Computed values

a neutral Mg atom interacting with a neutral Kr atom in vacuum (lowest unrestricted SCF solution located) was studied in scalar-relativistic r2SCAN (remark: spin-contaminated, so the true ground state's may differ), where its net number of unpaired spins (0.3 Å apart) equals 0.00, its net number of unpaired spins (0.35 Å apart) equals 0.00, its net number of unpaired spins (0.4 Å apart) equals 0.00, its net number of unpaired spins (0.45 Å apart) equals 0.00, its net number of unpaired spins (0.5 Å apart) equals 0.00 and its net number of unpaired spins (0.6 Å apart) equals 0.00.
the gas-phase dissociative ionization e⁻ + WO2(OMe)2 → WO(OMe)2⁺ + O + 2 e⁻ was studied in PBE0-D3(BJ)//ωB97X-D3(BJ) (remark: not checked against measurements), where its thermochemical threshold energy at 0 K equals 14.05 eV.
native-oxide Si-H bond rupture by NH$_3$ in aqueous media (Si(OSiH$_3$)$_3$-H cluster model of the oxide on silicon) (with 3 extra explicit water molecules and 1 M etchant, via an associative route) was studied in r2SCAN-D4/SMD//B3LYP-D4 (remark: this method missed its lab check), where its Gibbs energy of the reactant complex relative to the separated reactants (25 °C) equals 36.0 kJ/mol, its Gibbs energy of the first transition state relative to the separated reactants (Si-N forms and Si-O forms, 25 °C) equals 87.4 kJ/mol, its Gibbs energy of the intermediate relative to the separated reactants (adduct, 25 °C) equals 68.4 kJ/mol, its Gibbs energy of the second transition state relative to the separated reactants (Si-H breaks and 3 H transfers, 25 °C) equals 110.3 kJ/mol and its Gibbs energy of the product complex relative to the separated reactants (25 °C) equals -42.3 kJ/mol.
Al/Ta co-substituted Pca2₁ Hf$_{0.5}$Zr$_{0.5}$O$_2$ (Al on 6.25% of cation sites, Ta on 6.25% of cation sites) (stress-free, one Hf$_{14}$Zr$_{14}$Al$_2$Ta$_2$O$_{64}$ SQS, monodomain, 1 = long axis, 3 = polarization direction with fluorite as the nonpolar reference) was studied in r2SCAN+rVV10, where its clamped-ion piezoelectric constant e33 equals 0.60 C/m², its internal-strain part of the piezoelectric constant e33 equals -2.29 C/m² and its clamped-ion elastic constant C33 equals 450 GPa.
Within LDA, antipolar orthorhombic Pbca HfO$_2$ with a strontium cation fraction of 3.12% and a compensating oxygen-vacancy concentration of 1.56% of O sites (Hf$_{31}$SrO$_{63}$ SQS supercell, one configuration, matched to the polar phase's (111) plane at +2% biaxial strain, own lowest-energy orientation) (remark: not checked against measurements) is found to have an energy relative to the polar Pca21 film of -7.8 meV per formula unit.
an O-Al2 dangling bond near the amorphous-Al$_2$O$_3$/monolayer-MoS$_2$ heterointerface (distance from interface 1 into the amorphous Al$_2$O$_3$: 1.2 Å) was studied in HISS (remark: one site in one model; a metastable level in HSE06; the same calculation in HSE06 missed its lab check), where its transition level above valence band of monolayer MoS2 (0/-1) equals 0.34 eV.
gaseous BMe(PH3) (name: methyl(phosphine)boron) was studied in CCSD(T)//ωB97X-D3(BJ) (remark: not checked against measurements; a ground state's spin is unsure; a structure keeps a stray imaginary mode), where its adiabatic ionization energy (the cation is rearranged) equals 5.74 eV.
Within r2SCAN+rVV10, MoF$_6$/a-Si$_3$N$_4$ (4.3 NH$_2$ nm⁻², 4.3 NH nm⁻²) (0.86 intact molecules per nm²) (remark: the gap nearly closes, so it's sensitive to the cell and method; one small patch, and a learned potential made the glass; the surface is metastable, as it has a lower form; at best metastable, as a reacted form is lower in r2SCAN+rVV10) is found to have a deformation energy of the surface of 0.27 eV, a deformation energy of the adsorbate of 1.06 eV, an interaction energy of the deformed adsorbate and surface of -2.56 eV and a nonlocal dispersion term of the adsorption energy of -0.41 eV.
Zirconium replacing nickel (Zr$_{Ni}$) in cubic nickel monoaluminide in Pm$\bar{3}$m, no. 221 was studied in r²SCAN (remark: not checked against measurements), where its solution energy (against bulk Zr and bulk Ni) equals 3.09 eV.
An O atom (bonded to 1 In, 1 Ga and 1 Zn; to 2 In, 1 Ga and 1 Zn without the defect; 3.12 Å from the defect) at interstitial H (charge -1; as a hydroxyl; nearest metals Ga at 2.4 Å, Ga at 2.7 Å, In at 2.7 Å, Ga at 2.8 Å and Ga at 3.1 Å) in amorphous In-Ga-Zn-O (In:Ga:Zn = 2:1:1) was studied in LAK on r2SCAN geometries (remark: such values missed their lab check; a learned potential made the glass; the structure isn't a minimum in HSE06; it may ionize in a larger cell; metals trap two of the electrons, and in HSE06 such forms are almost never as stable as charge +1; the sign means little, as η is near 1), where its quadrupole coupling C_Q of ¹⁷O equals 3.76 MHz.
the gas-phase dissociative ionization e⁻ + Te(OH)(OiPr) → Te(OH)⁺ + OiPr + 2 e⁻ was studied in CCSD(T)//ωB97X-D3(BJ) (remark: not checked against measurements), where its thermochemical threshold energy at 0 K equals 11.14 eV.
Within ωB97M-V/C-PCM//B3LYP-D4 with no outer waters and a literature proton hydration energy, the aqueous equilibrium [As(OH)3] + Cl⁻ + H⁺ ⇌ [AsCl(OH)2] + H2O (remark: not checked against measurements, and ωB97M-V/SMD's mean absolute error on binding constants is 8.1 log units) is found to have a log10 of the equilibrium constant at 25 °C of -2.3.
SiBr_ads + H_ads -> HBr_ads + Si_ads on TaSi$_2$(10$\bar{1}$2) (Si-terminated) was studied in harmonic transition-state theory on r2SCAN+rVV10//rev-vdW-DF2 (remark: the same calculation in rev-vdW-DF2 missed its lab check on barriers; the surface itself rearranges; an earlier saddle may be higher), where its log10 of the forward rate constant in s⁻¹ (200 °C, per site at unit coverages) equals -6.1, its log10 of the forward rate constant in s⁻¹ (300 °C, per site at unit coverages) equals -2.7, its log10 of the forward rate constant in s⁻¹ (400 °C, per site at unit coverages) equals -0.3 and its log10 of the backward rate constant in s⁻¹ (300 °C, per site at unit coverages) equals 10.2.
Sn on Si's site next to interstitial N in diamond cubic Si in Fd-3m (charge 0, spin 1/2, about Cs symmetry, nucleus: Si with 4 Si at 2.29 to 2.36 Å, 2.29 Å from the atom with the most spin, mean of 2 alike) was studied in HSE (remark: sensitive to the k-mesh), where its net spin on the atom (in its Voronoi cell) equals 0.029 electrons, its net s spin on the atom (in its PAW sphere) equals 0.002 electrons, its net p spin on the atom (in its PAW sphere) equals 0.001 electrons and its net d spin on the atom (in its PAW sphere) equals 0.004 electrons.
the coincidence interface of Si-terminated NiSi2(111) with Ti-terminated TiN(111) (7:12 coincidence cell, rotation angle 10.9°, TiN strained by -2.8% and -2.8%) was studied in GGA-PBEsol (remark: the same calculation in r2SCAN missed its lab check; an idealized interface), where its work of adhesion equals 3.65 J/m².
a freestanding (010)-oriented ZrO$_2$ thin film 6 cation layers thick, cut from the ferroelectric orthorhombic Pca2_1 phase (bare 1×2 slab, polar axis along c) was studied in r2SCAN+rVV10 (remark: not checked against measurements), where its mean bond length of O bound to 2 cations (at the face with the lower vacuum level) equals 1.99 Å, its mean Bader charge of O bound to 2 cations (at the face with the lower vacuum level) equals -1.23 e, its mean bond length of O bound to 4 cations (at the face with the lower vacuum level) equals 2.24 Å and its mean Bader charge of O bound to 4 cations (at the face with the lower vacuum level) equals -1.38 e.